crystal & system & functional & stockholder (Hirshfeld) charge on B [e] & Hirshfeld fragment charge per coordinated methyl group [e] & Hirshfeld charge on the pyrrolidino ligand [e] & Hirshfeld N$_α$ − N$_β$ for the B atom & sum of Hirshfeld atomic spin populations within each CH3 ligand & Hirshfeld spin population on the pyrrolidino ligand \\
\hline
gaseous BMe2(NC4H8)⁺ & doublet, cation of: dimethyl(pyrrolidino)borane & ωB97X-D3(BJ) & 0.27 & 0.04 & 0.64 & 0.04 & 0.04 & 0.89 \\